Simulation summary

rev-vdW-DF2 predicts that the Al/Rh-terminated RhAl(110) surface with adsorbed Rh(CH<sub>3</sub>CH(CH<sub>2</sub>)CH<sub>3</sub>) has a shortest Rh-Al distance (adsorbate Rh, surface Al) of 2.37 Å, a shortest Rh(adsorbate)–Rh(surface) bond length of 2.62 Å, a longest intra-adsorbate Rh-C bond length of 2.35 Å, a d<sub>max</sub>(C-C) within the adsorbate of 1.53 Å, an intra-adsorbate Rh–H bond length of 1.80 Å and an intra-adsorbate C–H bond length of 1.23 Å.